DFT results

Calculations on rock salt CaO ((111) biaxial strain, ε = -1.6%) with GGA-PBEsol yield a strain-induced change in total energy of 5.472 meV per atom and a mean biaxial stress (tension positive) of -4.138 GPa. Calculations on YSi2 [P6/mmm] (+3.6% uniaxial strain along [1-100]) with DFT-LDA (remark: without LO-TO splitting) yield a highest optical phonon frequency at Γ of 450 cm^-1. Calculations on Be2Zn2STe3 [Pm] with PET-OMat-S (machine-learned potential) (remark: without LO-TO splitting) yield a highest optical phonon frequency at Γ of 507 cm^-1. Calculations on Sn4ZnTe5 [I4, tetragonal] with HSE yield a near-Fermi-level density of states (DOS, window half-width ≈ 0.2 eV) of 0.080 states/eV per atom. Calculations on MgAgAsO4 [Cmcm, orthorhombic] with GGA-PBEsol yield a compression modulus of 108 GPa. Calculations on In4GaAs4Sb [I-4m2, tetragonal] ((001) biaxial strain, ε = +0.75%) with GGA-PBEsol yield a strain-induced change in total energy of 0.722 meV per atom and a mean biaxial stress (tension positive) of 0.541 GPa. With PET-OMAD-S (machine-learned potential), we obtain for Ga3PAsN [Imm2, orthorhombic] an E_form of -0.23 eV/atom. With rVV10, we obtain for ScSbSe3 [P21/m] a harmonic mean of the directional hole effective masses of 0.545 m₀, an arithmetic mean of the Voigt and Reuss shear moduli of 15.46 GPa, a Young's modulus (Voigt–Reuss–Hill average) of 40.34 GPa and an isotropic Poisson ratio (VRH) of 0.305.